Simulation summary

When MgZn4Se3Te2 (Cm) (-1% biaxial strain in the (001) plane) is calculated with HSE12s, the calculated electronic band gap is 2.3 eV.

When ZnIn3AsS4 (P1) is calculated with HISS, the lowest optical phonon frequency at Γ (imaginary shown as negative) is 73.42 1/cm.